Simulation summary

According to N12, monoclinic Ca2Hf3O8 (C2/m) has an average high-frequency dielectric constant of 3.692 and a static refractive index n(0) averaged over directions of 1.921.
According to GGA-PBEsol, rhombohedral Ge2SiN4 (R3m) has an average high-frequency dielectric constant of 6.290 and a static refractive index n(0) averaged over directions of 2.508.
At the GGA-PBEsol level, hexagonal Na2SeS (P63mc) (remark: doubtful) shows an average high-frequency dielectric constant of 5.295 and a static refractive index n(0) averaged over directions of 2.301.
At the GGA-PBEsol level, monoclinic SnGe2Si3N8 (Cc) shows an average high-frequency dielectric constant of 4.898 and a static refractive index n(0) averaged over directions of 2.213.
At the r2SCAN+D3(BJ)-ATM level, Zn2GeO4 (R-3) shows an average high-frequency dielectric constant of 3.295, a static refractive index n(0) averaged over directions of 1.815 and a birefringence Δn (ne − no) of 0.035. Measurements on Zn2GeO4 (R-3) find a refractive index of 1.802 (hexagonal, at 589 nm, along c).
At the GGA-PBEsol level, monoclinic Rb2KNaCu2As2 (Pm) (remark: doubtful) shows an average high-frequency dielectric constant of 7.454 and a static refractive index n(0) averaged over directions of 2.730.
At the GGA-PBEsol level, tetragonal Cs2InCl5 (I4mm) shows an average high-frequency dielectric constant of 2.697, a static refractive index n(0) averaged over directions of 1.642 and a birefringence Δn (ne − no) of -0.042.
According to LDA+U, monoclinic CsUO3Cl (P21/m) has an average high-frequency dielectric constant of 3.278 and a static refractive index n(0) averaged over directions of 1.810.
According to GGA-PBEsol, monoclinic Mg2Zn3O5 (C2) has an average high-frequency dielectric constant of 4.028 and a static refractive index n(0) averaged over directions of 2.007.
According to GGA-PBEsol, monoclinic KMgSbBr4Cl2 (C2) has an average high-frequency dielectric constant of 3.548 and a static refractive index n(0) averaged over directions of 1.884.
At the SG4 level, monoclinic WMoO6 (Pm) shows an average high-frequency dielectric constant of 5.713 and a static refractive index n(0) averaged over directions of 2.390.
According to GGA-PBEsol, tetragonal Ca2AgGaSe4 (I-42m) has an average high-frequency dielectric constant of 5.923 and a static refractive index n(0) averaged over directions of 2.434.
At the HLE16 level, BaLaNO (Pmc21) shows an average high-frequency dielectric constant of 4.503 and a static refractive index n(0) averaged over directions of 2.122.
At the GGA-PBEsol level, tetragonal CsIBrF (I4/mmm) shows an average high-frequency dielectric constant of 3.913 and a static refractive index n(0) averaged over directions of 1.978.
At the GGA-PBEsol level, Cs4Cu3AgO4 (Fmm2) (remark: doubtful) shows an average high-frequency dielectric constant of 4.144 and a static refractive index n(0) averaged over directions of 2.036.
According to GGA-PBEsol, tetragonal MgAg2I4 (I-42m) has an average high-frequency dielectric constant of 4.546, a static refractive index n(0) averaged over directions of 2.132 and a birefringence Δn (ne − no) of -0.021.
According to GGA-PBEsol, tetragonal Cs2CuBrCl6 (I4/mmm) (remark: doubtful) has an average high-frequency dielectric constant of 9.138 and a static refractive index n(0) averaged over directions of 3.023.
According to GGA-PBEsol, monoclinic Na2ScSbSe3S (Pm) has an average high-frequency dielectric constant of 9.185 and a static refractive index n(0) averaged over directions of 3.031.
At the EV93 level, tetragonal yttrium fluoroselenide (P4/nmm) (remark: doubtful) shows an average high-frequency dielectric constant of 6.586 and a static refractive index n(0) averaged over directions of 2.566.
According to GGA-PBEsol, rhombohedral Ge4SnSiN8 (R3m) has an average high-frequency dielectric constant of 6.802 and a static refractive index n(0) averaged over directions of 2.608.
According to GGA-PBEsol, RbKCu2H4 (F-43m) has an average high-frequency dielectric constant of 5.582, a static refractive index n(0) averaged over directions of 2.363 and a birefringence Δn (ne − no) of 0.000.
At the HLE16 level, monoclinic Cd2HgZnS4 (Pm) shows an average high-frequency dielectric constant of 4.809 and a static refractive index n(0) averaged over directions of 2.193.
According to GGA-PBEsol, orthorhombic BaSnO2 (Pmmn) has an average high-frequency dielectric constant of 4.965 and a static refractive index n(0) averaged over directions of 2.228.
According to GGA-PBEsol, In2GaAl2As5 (C2) (remark: doubtful) has an average high-frequency dielectric constant of 13.10 and a static refractive index n(0) averaged over directions of 3.619.